First-principles data

formula	space group	functional	result
SiY2Zn5	Cmcm	r²SCAN	4d-projected electron count per Y site in the occupied bands 2.6; barycentre of the filled part of the Y 4d band referenced to the Fermi energy -2.23 eV; 3d-projected electron count per Zn site in the occupied bands 9.9; barycentre of the filled part of the Zn 3d band referenced to the Fermi energy -7.48 eV; 3p-projected electron count per Si site in the occupied bands 3.7; barycentre of the filled part of the Si 3p band referenced to the Fermi energy -2.62 eV
Ga3Sr	P63/mmc	r²SCAN	4s-projected electron count per Ga site in the occupied bands 1.3; barycentre of the filled part of the Ga 4s band referenced to the Fermi energy -5.45 eV; 4p-projected electron count per Ga site in the occupied bands 2.2; barycentre of the filled part of the Ga 4p band referenced to the Fermi energy -2.89 eV
BeCsCuS2	Cmme	r²SCAN	5p-projected electron count per Cs site in the occupied bands 6.0; VBM-referenced center of mass of the occupied Cs 5p partial DOS -9.12 eV; 3d-projected electron count per Cu site in the occupied bands 9.7; VBM-referenced center of mass of the occupied Cu 3d partial DOS -1.89 eV; 3p-projected electron count per S site in the occupied bands 4.9; VBM-referenced center of mass of the occupied S 3p partial DOS -3.27 eV
CrCuGeS4	Imma	r²SCAN	4p-projected electron count per Ge site in the occupied bands 2.1; 3p-projected electron count per S site in the occupied bands 4.6; VBM-referenced center of mass of the occupied S 3p partial DOS -3.57 eV
Ag2AuAlF6	C2/m	r²SCAN	4d-projected electron count per Ag site in the occupied bands 9.9; VBM-referenced center of mass of the occupied Ag 4d partial DOS -1.56 eV; 5d-projected electron count per Au site in the occupied bands 9.5; VBM-referenced center of mass of the occupied Au 5d partial DOS -2.37 eV; 3p-projected electron count per Al site in the occupied bands 0.5; VBM-referenced center of mass of the occupied Al 3p partial DOS -5.49 eV
C13H9CoNO5	Imma	r2SCAN+rVV10	2p-projected electron count per C site in the occupied bands 2.5; VBM-referenced center of mass of the occupied C 2p partial DOS -6.36 eV; 2p-projected electron count per O site in the occupied bands 4.7; VBM-referenced center of mass of the occupied O 2p partial DOS -4.89 eV
Ag14AsAu	Amm2	r²SCAN	4p-projected electron count per As site in the occupied bands 3.9; barycentre of the filled part of the As 4p band referenced to the Fermi energy -3.61 eV
Hf2TiRh4As4	Pm	r²SCAN	5d-projected electron count per Hf site in the occupied bands 3.0; barycentre of the filled part of the Hf 5d band referenced to the Fermi energy -3.06 eV; 3d-projected electron count per Ti site in the occupied bands 2.9; barycentre of the filled part of the Ti 3d band referenced to the Fermi energy -1.99 eV; 4d-projected electron count per Rh site in the occupied bands 8.3; barycentre of the filled part of the Rh 4d band referenced to the Fermi energy -3.05 eV
Al4PdY2Zn3	P-4m2	r²SCAN	3p-projected electron count per Al site in the occupied bands 2.7; barycentre of the filled part of the Al 3p band referenced to the Fermi energy -3.02 eV
Au2Si	Pna21	r²SCAN	5d-projected electron count per Au site in the occupied bands 9.6; barycentre of the filled part of the Au 5d band referenced to the Fermi energy -5.08 eV; 3p-projected electron count per Si site in the occupied bands 3.0; barycentre of the filled part of the Si 3p band referenced to the Fermi energy -4.13 eV
Cl3I4Nb3Se	P3m1	r2SCAN+rVV10	4d-projected electron count per Nb site in the occupied bands 4.1; VBM-referenced center of mass of the occupied Nb 4d partial DOS -2.38 eV; 4p-projected electron count per Se site in the occupied bands 4.2; VBM-referenced center of mass of the occupied Se 4p partial DOS -2.77 eV; 5p-projected electron count per I site in the occupied bands 5.2; VBM-referenced center of mass of the occupied I 5p partial DOS -2.53 eV
As12Fe4Pr	Im-3	r²SCAN	5d-projected electron count per Pr site in the occupied bands 2.3; 3d-projected electron count per Fe site in the occupied bands 7.0; barycentre of the filled part of the Fe 3d band referenced to the Fermi energy -1.37 eV; 4s-projected electron count per As site in the occupied bands 1.7; barycentre of the filled part of the As 4s band referenced to the Fermi energy -10.83 eV; 4p-projected electron count per As site in the occupied bands 3.4
Ca4O9Ta2	Pbcn	r²SCAN	5d-projected electron count per Ta site in the occupied bands 2.4; VBM-referenced center of mass of the occupied Ta 5d partial DOS -3.12 eV; 2p-projected electron count per O site in the occupied bands 5.1; VBM-referenced center of mass of the occupied O 2p partial DOS -1.71 eV
HfIn6Ti5	Immm	r²SCAN	5d-projected electron count per Hf site in the occupied bands 3.2; barycentre of the filled part of the Hf 5d band referenced to the Fermi energy -1.97 eV; 3d-projected electron count per Ti site in the occupied bands 2.9; barycentre of the filled part of the Ti 3d band referenced to the Fermi energy -1.47 eV; 5s-projected electron count per In site in the occupied bands 1.1; barycentre of the filled part of the In 5s band referenced to the Fermi energy -6.42 eV
Ba2Au4Ga3Sb	P-4m2	r²SCAN	5p-projected electron count per Ba site in the occupied bands 6.0; barycentre of the filled part of the Ba 5p band referenced to the Fermi energy -13.76 eV; 5d-projected electron count per Au site in the occupied bands 9.6; barycentre of the filled part of the Au 5d band referenced to the Fermi energy -4.96 eV; 4s-projected electron count per Ga site in the occupied bands 1.6; barycentre of the filled part of the Ga 4s band referenced to the Fermi energy -6.14 eV
AlV4W3	Pmmm	r²SCAN	3d-projected electron count per V site in the occupied bands 3.9; barycentre of the filled part of the V 3d band referenced to the Fermi energy -1.72 eV; 5d-projected electron count per W site in the occupied bands 5.1; barycentre of the filled part of the W 5d band referenced to the Fermi energy -2.25 eV; 3p-projected electron count per Al site in the occupied bands 2.5; barycentre of the filled part of the Al 3p band referenced to the Fermi energy -3.02 eV
ScZrAl	I4mm	r²SCAN	3d-projected electron count per Sc site in the occupied bands 1.8; barycentre of the filled part of the Sc 3d band referenced to the Fermi energy -1.29 eV; 4d-projected electron count per Zr site in the occupied bands 3.2; barycentre of the filled part of the Zr 4d band referenced to the Fermi energy -1.48 eV; 3p-projected electron count per Al site in the occupied bands 2.4; barycentre of the filled part of the Al 3p band referenced to the Fermi energy -2.55 eV
BaLiN4Pu2	Cmcm	r²SCAN	5p-projected electron count per Ba site in the occupied bands 5.9; barycentre of the filled part of the Ba 5p band referenced to the Fermi energy -12.65 eV; 6d-projected electron count per Pu site in the occupied bands 1.8; barycentre of the filled part of the Pu 6d band referenced to the Fermi energy -3.01 eV; 5f-projected electron count per Pu site in the occupied bands 5.0; barycentre of the filled part of the Pu 5f band referenced to the Fermi energy -1.35 eV
AlNbO6V	P42nm	r2SCAN+U	2p-projected electron count per O site in the occupied bands 4.9; VBM-referenced center of mass of the occupied O 2p partial DOS -3.37 eV
CoPt	Cmcm	r²SCAN	3d-projected electron count per Co site in the occupied bands 7.6; barycentre of the filled part of the Co 3d band referenced to the Fermi energy -3.08 eV; 5d-projected electron count per Pt site in the occupied bands 9.0; barycentre of the filled part of the Pt 5d band referenced to the Fermi energy -3.84 eV
InLa5Ru	P4/mmm	r²SCAN	5s-projected electron count per In site in the occupied bands 1.2; barycentre of the filled part of the In 5s band referenced to the Fermi energy -5.30 eV; 5p-projected electron count per In site in the occupied bands 2.2; barycentre of the filled part of the In 5p band referenced to the Fermi energy -1.28 eV
LaPt2Zr2	I4/mmm	r²SCAN	5d-projected electron count per La site in the occupied bands 2.2; barycentre of the filled part of the La 5d band referenced to the Fermi energy -1.91 eV; 4f-projected electron count per La site in the occupied bands 0.1; barycentre of the filled part of the La 4f band referenced to the Fermi energy -1.80 eV; 4d-projected electron count per Zr site in the occupied bands 3.0; barycentre of the filled part of the Zr 4d band referenced to the Fermi energy -2.57 eV
NpO6RbW	Imma	r2SCAN+U	5d-projected electron count per W site in the occupied bands 2.9; VBM-referenced center of mass of the occupied W 5d partial DOS -5.09 eV; 2p-projected electron count per O site in the occupied bands 4.7; VBM-referenced center of mass of the occupied O 2p partial DOS -3.13 eV
CmFeAsO	P4/nmm	r²SCAN	4s-projected electron count per As site in the occupied bands 1.6; VBM-referenced center of mass of the occupied As 4s partial DOS -11.63 eV; 4p-projected electron count per As site in the occupied bands 4.0; VBM-referenced center of mass of the occupied As 4p partial DOS -3.52 eV; 2p-projected electron count per O site in the occupied bands 4.7; VBM-referenced center of mass of the occupied O 2p partial DOS -4.64 eV